Rb2InBiI6 (R-3) | r2SCAN meta-GGA (remark: doubtful) | ⟨ε_∞⟩: 5.661 | orientationally averaged refractive index in the long-wavelength limit: 2.379
CdGa2Se4 (P-42m), using the CdGa2S4 cell parameters | BLYP | ⟨ε_∞⟩: 7.635 | orientationally averaged refractive index in the long-wavelength limit: 2.763 | linear birefringence (e-ray index minus o-ray index): -0.037 [experiment: unstrained CdGa2Se4 (I-4): electronic permittivity = 6.7 (in the basal plane)]